{"compound": "MgAgAs-type hafnium nickel tin", "method": "DFT (r2SCAN)", "electron effective mass [m_e]": 0.53}